{"compound": "Ta(NH2)Br3 adsorbed on N-terminated ε-TaN(10-11)", "method": "r2SCAN+rVV10//rev-vdW-DF2", "remark": "the same calculation in rev-vdW-DF2 missed its lab check; some starts fell apart, so it may be short-lived", "formation energy (against Ta(s), HBr(g), NH3(g) and H2(g)) [eV]": -7.88}
{"compound": "Ta(CH2)(CH3) adsorbed on Si-terminated TaSi2(10-12)", "method": "optB88-vdW//rev-vdW-DF2", "remark": "the same calculation in rev-vdW-DF2 missed its lab check", "formation energy (against Ta(s), CH4(g) and H2(g)) [eV]": 0.99}
{"compound": "Al(Me-amd) adsorbed on Al/Rh-terminated RhAl(110)", "system": "Me-amd: N,N'-dimethylacetamidinate", "method": "r2SCAN+rVV10//rev-vdW-DF2", "remark": "the same calculation in rev-vdW-DF2 missed its lab check", "formation energy (against Al(s), CH4(g), NH3(g) and H2(g)) [eV]": 2.03}
{"compound": "CCHCCHCO adsorbed on Rh(111)", "method": "RPBE//rev-vdW-DF2", "remark": "the same calculation in rev-vdW-DF2 missed its lab check", "formation energy (against CH4(g), H2O(g) and H2(g)) [eV]": 7.71}
{"compound": "SiH2OCH(CH2N(CH3)2)(CH3) adsorbed on Si-terminated NiSi2(111)", "method": "r2SCAN+rVV10//rev-vdW-DF2", "remark": "the same calculation in rev-vdW-DF2 missed its lab check", "formation energy (against CH4(g), NH3(g), H2O(g), SiH4(g) and H2(g)) [eV]": 2.68}
{"compound": "single water molecule incorporated molecularly or as two hydroxyl groups in amorphous indium gallium zinc oxide (In:Ga:Zn = 1:2:1)", "system": "at a site beside a void where it rests at charge 0 as two hydroxyls, with O bonded to Zn at 2.02 Å, Ga at 2.05 Å, Ga at 2.05 Å, and O bonded to Zn at 2.03 Å, In at 2.12 Å, Fermi level at the conduction band minimum, against water vapour", "method": "r²SCAN", "remark": "a learned potential made the glass; not checked against measurements, and a related check on crystals missed; without dispersion; one site in one model", "formation energy (charge 0) [eV]": -1.22}
{"compound": "cyclo[CH(Si)CHCHCHCH] on Si-terminated IrSi(011) (axes b < a < c)", "method": "optB88-vdW//rev-vdW-DF2", "remark": "the same calculation in rev-vdW-DF2 missed its lab check", "formation energy (against SiH4(g), CH4(g) and H2(g)) [eV]": 4.23}
{"compound": "TiI adsorbed on Al-terminated γ-TiAl(110)", "method": "r2SCAN+rVV10//rev-vdW-DF2", "remark": "the same calculation in rev-vdW-DF2 missed its lab check; the energy of spin polarization is rev-vdW-DF2's; the slab's lower magnetic state isn't used", "formation energy (against Ti(s), HI(g) and H2(g)) [eV]": -1.84}
{"compound": "adsorbed Si(CH3)(OC(CH3)(CHC(CH3)(O))) species on the (111) facet of Ni", "method": "rev-vdW-DF2", "remark": "this method missed its lab check", "formation energy (against CH4(g), SiH4(g), H2O(g) and H2(g)) [eV]": 2.70}
{"compound": "SiH3SiH2/Cu(111)", "method": "RPBE//rev-vdW-DF2", "remark": "the same calculation in rev-vdW-DF2 missed its lab check", "formation energy (against SiH4(g) and H2(g)) [eV]": 0.18}
{"compound": "F on O's site in amorphous In-Ga-Zn oxide (In:Ga:Zn = 5:1:6)", "system": "at an O site originally bonded to Ga at 1.84 Å, In at 2.06 Å, In at 2.16 Å, Fermi level at the conduction band minimum, against ½F2 and ½O2", "method": "HSE06 (relaxed in HSE06)", "remark": "a learned potential made the glass; not checked against measurements; one site in one model; includes a lasting rearrangement of the glass", "formation energy (charge +1) [eV]": -0.89, "formation energy (charge -1) [eV]": 0.69}
{"compound": "F_O defect in a-In-Ga-Zn-O with a cation ratio of In:Ga:Zn = 10:1:1", "system": "EF at CBM, vs. ½F2 and ½O2, original O-site coordination: 1 Ga (1.87 Å) + 2 In (2.19, 2.31 Å)", "method": "HSE06", "remark": "a learned potential made the glass; not checked against measurements; one site in one model", "formation energy (charge +1) [eV]": -1.37}
{"compound": "Ti(N(CH3)2)2(HCl)(NH) adsorbed on N/Ti-terminated TiN(100)", "method": "optB88-vdW//rev-vdW-DF2", "remark": "the same calculation in rev-vdW-DF2 missed its lab check", "formation energy (against Ti(s), CH4(g), NH3(g), HCl(g) and H2(g)) [eV]": -0.45}
{"compound": "cyclic CCCH(O)CHCH adsorbed on the Ru(10-15) surface", "method": "rev-vdW-DF2", "remark": "this method missed its lab check", "formation energy (against H2O(g), CH4(g) and H2(g)) [eV]": 4.98}
{"compound": "HfHN adsorbed on the Hf/N termination of HfN(100)", "method": "rev-vdW-DF2", "remark": "this method missed its lab check; the program warned about an electronic state", "formation energy (against Hf(s), NH3(g) and H2(g)) [eV]": -0.40}
{"compound": "F on O's site in amorphous In-Ga oxide (In:Ga = 2:1)", "system": "at an O site originally bonded to Ga at 1.86 Å, Ga at 1.94 Å, In at 2.26 Å, Fermi level at the conduction band minimum, against ½F2 and ½O2", "method": "HSE06 (relaxed in HSE06)", "remark": "a learned potential made the glass; not checked against measurements; one site in one model", "formation energy (charge +1) [eV]": -0.89}